Simulation summary

| crystal | symmetry | case | functional | remark | result |
|---|---|---|---|---|---|
| cleavage of the Si–O bond by aqueous F⁻ in the SiF3-OSi(OH)3 cluster model of SiO2 | - | 2 additional explicit H₂O, etchant at 1 mol L⁻¹, associative reaction path | DLPNO-CCSD(T)/CBS//B3LYP-D4 plus ωB97M-V/SMD solvation | this method missed its lab check | largest free energy barrier at 25 °C measured from the reactants or any preceding minimum 59.6 kJ/mol; common logarithm of the transition-state theory (TST) rate per bond per second in 1 molar etchant at 25 °C 2.3 |
| θ-TaN | P-6m2 | S on N's site next to a vacancy of N, in the lowest form on its migration path | RPBE | a rival form or path lies close; not checked against measurements | lowest eigenvalue of the elastic dipole tensor (positive for lattice expansion) 18.7 eV; intermediate eigenvalue of the elastic dipole tensor (positive for lattice expansion) 19.2 eV; highest principal component of the elastic dipole tensor, P_max (positive for expansion of the host) 19.2 eV |
| hafnium nitride | Fm-3m, No. 225 | W substituting for Hf at the cation-centred (111) coherent twin boundary | r2SCAN | - | Bader charge of W at the site nearest the fault plane 1.13 e; nearest-neighbour distance of W at the site closest to the fault plane 2.273 angstrom; Q_Bader(W), far from the fault 1.19 e; d_NN(W) far from the fault 2.283 angstrom; V_rel (far from the fault) -2.8 Å³ |
| TiC | Fm-3m | N trapped at a vacancy of Ti, N next to 5 Ti, host C displaced off the lattice sites, including the vacancy's formation, N taken from N2 gas, removed Ti referred to the pure element | RPBE on rescaled r2SCAN geometries | not checked against measurements | heat of solution without zero-point correction 3.93 eV; E_sol incl. r2SCAN ZPE 3.95 eV |